Y2Pt3Cu in P63/mmc, (10-10) surface, 4.7 Å film | HSE06 hybrid DFT | computed band gap: 0.00 eV
hexagonal Y3RhAg2Ga3 in #189 | WC | computed band gap: 0.00 eV
Ir2Pt in P-3m1, (0001) surface, 20.0 Å film | HISS | computed band gap: 0.00 eV
Zr4CrZn3 in P4/mmm, (110) surface, 11.6 Å film | HSE06 hybrid DFT | computed band gap: 0.00 eV
HfTiNi2Si2 in R3m, (11-20) surface, 7.9 Å film | DFT-LDA (remark: doubtful: the gap is so narrow that the bands may be crossed or inverted) | computed band gap: 0.06 eV
ZrPd2Zn2 in P4/mbm | r2SCAN meta-GGA | computed band gap: 0.00 eV
Zr2MnRh in P4/mmm, (110) surface, 6.8 Å film | HISS | computed band gap: 0.00 eV
CdHfF6 in Fm-3m, (001) surface, 8.4 Å film | HSE06 hybrid DFT | computed band gap: 7.49 eV
tetragonal Al10As8BiP in #81 | HSE06 hybrid DFT | computed band gap: 1.79 eV
hexagonal Sc4GaC2Sb (11-20) in #187, film thickness 5.0 Å | HSE06 hybrid DFT | computed band gap: 0.00 eV
ZrNiGe in Pnma, (001) surface, 7.3 Å film | HSE06 hybrid DFT | computed band gap: 0.00 eV
MoSi2-type Au2Al (101) in #139, film thickness 15.6 Å | r2SCAN+SOC | computed band gap: 0.00 eV [experimental value: bulk Au2Al (phase not stated): band gap = 0 eV (metallic, no gap)]
monoclinic NbCrS5 in #11, ultrathin sheet, 1-layer slab | HSE06 hybrid DFT | computed band gap: 0.00 eV
Na2PdCl6 in R-3, sheet, 3 layers | TASK | computed band gap: 2.17 eV
tetragonal Zr2ZnAl in #139 | DFT-LDA | computed band gap: 0.00 eV
orthorhombic AgCu2AuSn2 in #63 | r2SCAN meta-GGA | computed band gap: 0.00 eV